{"compound": "monoclinic HfO2", "space_group": "P21/c", "system": "interstitial Ti, charge -1, spin 1/2, about C1 symmetry, nucleus: Hf with 7 O at 2.10 to 2.28 Å and 1 Ti at 2.58 Å, 2.58 Å from the atom with the most spin", "method": "PBEsol on HSE06 geometries", "remark": "hardly checked against measurements for such a metal; the orbital term is left out, and may be large; the isotropic part lacks core polarization", "¹⁷⁷Hf Fermi contact hyperfine interaction [MHz]": 67.0, "¹⁷⁷Hf anisotropic hyperfine parameter b (A∥ = a + 2b) [MHz]": 10.6}